Calculated properties

According to PBEsol, YScN2 (yttrium scandium nitride) (No. 12) has an energy of formation of -1.94 eV per atom.
At the vdW-DF-cx level, ordered In0.8Al0.2As (No. 8) (remark: doubtful: it includes the strain energy of another functional's geometry) shows an energy of formation of -0.25 eV per atom.